Simulation summary

| Formula | Space group | Method | Electronic density of states near the Fermi level (within about 0.2 eV) [states/eV per atom] | Spin polarization near the Fermi level [%] | Modulus of rigidity (Hill average) [GPa] | Young's modulus (Voigt–Reuss–Hill average) [GPa] | Elastic stiffness constant C11 [GPa] | Elastic stiffness constant C12 [GPa] |
|---|---|---|---|---|---|---|---|---|
| FeCo4Al5 | P4/mmm | DFT-PBEsol | 0.479 | -30.05 | 126.3 | 311.3 | 315.9 | 141.1 |